Computed values

At the HSE12 level, neutral antisite phosphorus on the sulfur sublattice (P$_\text{S}$) in UPS in P4/nmm, tetragonal (24-atom supercell) shows a net spin magnetic moment per cell of 17.48 μ_B and a maximum spin magnetic moment on a single atom of 2.328 μ_B. At the r²SCAN+D3(BJ)-ATM level, Na substituting for Sn in Ruddlesden-Popper Ba2SnO4 in I4/mmm (1 in 5) shows a net spin magnetic moment per cell of 3 μ_B. At the r²SCAN+D3(BJ) level, Ru substituting for Ga in GaS in R-3m (1 in 14) shows a net spin magnetic moment per cell of 1 μ_B and a maximum spin magnetic moment on a single atom of 0.586 μ_B. At the TM level, a neutral Cd vacancy (next to 4 Se) in Cd2HgSeTe2 in P3m1 (36-atom cell) (remark: doubtful: the moment doesn't fit the electron count, so bands are partly filled on this k-mesh) shows a net spin magnetic moment per cell of 0.894 μ_B and a maximum spin magnetic moment on a single atom of 0.101 μ_B. According to DFT (PBEsol), carbon incorporated on the oxygen sublattice (C$_\text{O}$) in magnesium orthosilicate in Fd$\bar{3}$m, cubic (substituted fraction x = 1/32) has a net spin magnetic moment per cell of 2 μ_B and a maximum spin magnetic moment on a single atom of 0.973 μ_B. At the DFT (r2SCAN) level, sodium incorporated on the magnesium sublattice (Na$_\text{Mg}$) in zinc-blende magnesium telluride (substituted fraction x = 1/16) (remark: doubtful) shows a net spin magnetic moment per cell of 1 μ_B. At the DFT (r2SCAN) level, bismuth incorporated on the sulfur sublattice (Bi$_\text{S}$) (site 2 of 2) in 4H-zinc sulfide in P6$_{3}$mc, hexagonal (substituted fraction x = 1/16) (remark: doubtful: the moment doesn't fit the electron count, so bands are partly filled on this k-mesh) shows a net spin magnetic moment per cell of 0.778 μ_B and a maximum spin magnetic moment on a single atom of 0.195 μ_B. At the DFT (r2SCAN) level, Ga substituting for C in CN in Pnnm (1 in 32) shows a net spin magnetic moment per cell of 1 μ_B and a maximum spin magnetic moment on a single atom of 0.158 μ_B.